Simulation summary

- free-standing ZrO2 slab (parent phase: polar orthorhombic Pca21, orientation: (100), cation layers: 6), polar axis along c, 2 O per surface replaced by 2 F each, per 26 Å² cell: r²SCAN+rVV10 (remark: not checked against measurements) average bond length d of surface F atoms with 1 cation neighbor 1.90 Å, Bader charge averaged over surface F atoms with 1 cation–F bond -0.66 e, mean cation–F bond length for 2-coordinate F at the surface 2.11 Å, avg. Bader charge of surface F (CN = 2) -0.74 e, mean cation–O bond length for 3-coordinate O at the surface 2.13 Å, avg. Bader charge of surface O (CN = 3) -1.33 e
- gas-phase protolysis MoO2Br2 + (CH3)3CNH2 → MoO2((CH3)3CNH)Br + HBr: ωB97M-V//ωB97X-D3(BJ) ratio of the Eckart tunneling-corrected to the uncorrected rate constant for the highest TS at 100 °C 1.5, ratio of the Eckart tunneling-corrected to the uncorrected rate constant for the highest TS at 200 °C 1.3, ratio of the Eckart tunneling-corrected to the uncorrected rate constant for the highest TS at 300 °C 1.2, ratio of the Eckart tunneling-corrected to the uncorrected rate constant for the highest TS at 400 °C 1.1
- amorphous TiO2 surface with an OH density of 4.1 nm⁻², full inhibitor layer of 3-hexyne (bound by hexyne + H* → C6H11*), 1.46 nm² periodic slab, molecular surface concentration 2.7 nm⁻²: ωB97M-V//r²SCAN+rVV10 (remark: r2SCAN+rVV10 missed its lab check on layers' densities and losses; one patch of a glass that a learned potential made; sensitive to the site) average reaction energy per molecule -1.64 eV, reaction energy for refilling the vacancy left by the most weakly bound molecule -1.47 eV
- reaction Al(N(CH3)2)(hfac)* → Al(N(CH3)2)* + hfac* on Al-terminated θ-CuAl2(001), hfac: hexafluoroacetylacetonate: harmonic transition-state theory on rev-vdW-DF2 (remark: this method missed its lab check on barriers; the surface itself rearranges; the barrier may be too low, as DFT didn't follow the whole path; the barrier may be far too high, as the path may not begin at the reactant's lowest pose) log10(k_rev/s⁻¹) at 300 °C, per site at unit coverages 6.7
- gas-phase reaction CH3CHCHC(CH3)O → CH3C(O)CHCHCH2 + H: a collision-limit estimate on r²SCAN-D4//PBE0-D3(BJ) with Lindemann falloff (remark: not checked against measurements) log10 of an upper bound on the rate constant in s⁻¹ at 300 °C, in 100 Pa of N2 -13.3
- gaseous Ni(C2Me2)(CO)2, name: (2-butyne)dicarbonylnickel: r²SCAN-D4//ωB97X-D3(BJ) (remark: not checked against measurements; more diffuse functions might bind the anion more; the ion is at best metastable) electron affinity (adiabatic) 0.27 eV, VDE (anion) 0.33 eV
- outward diffusion of H at the Al-terminated γ-TiAl(110) surface, indices of the four-atom cell, 1.5 H atoms/nm², from its most stable site 2.15 to 4.3 Å deep to that up to 2.15 Å deep: r²SCAN+rVV10 on rescaled rev-vdW-DF2 geometries (remark: not checked against measurements; the slab may have a lower magnetic state) overall barrier height excluding zero-point energy 0.19 eV
- gas-phase reaction Hf(CH3O)(MeCp)2(CH3) + B(OH)(OSiH3)2 → Hf(OB(OSiH3)2)(MeCp)2(CH3) + CH3OH, second reactant: a molecular model of boron's hydroxyl; surface modeled: silica: ωB97X-D3(BJ) activation entropy at 298 K and 1 bar relative to the separated reactants on the singlet surface -216.5 J/(mol K), ΔZPE‡ (singlet, relative to separated reactants) -1.8 kJ/mol